{"compound": "Sc2SbBr2", "space_group": "P-3m1", "method": "r2SCAN, for the best-conducting or the mean polarisation", "remark": "above a zero of ε1 at 1.22 eV that is too damped to count", "energy ħω_pl of the lowest plasma resonance (highest-conductivity or mean polarisation) [eV]": 10.57}